First-principles data

We ran r2SCAN+rVV10 on the reaction SiH2* → SiH* + H* (decomposition of an adsorbed fragment; the group's H moves to a surface Si atom that is two bonds from its site) bridging the two atoms of one dimer (Si and Si) on Si(001) 2×1 surface without co-adsorbates (2.36 nm² surface cell) and found that its H-Si distance at the transition state (a bond that the reaction forms) is 1.66 Å, its Si-H distance at the transition state (a bond that the reaction breaks) is 2.05 Å and its lower bound on the transition state's imaginary frequency is 832 cm-1.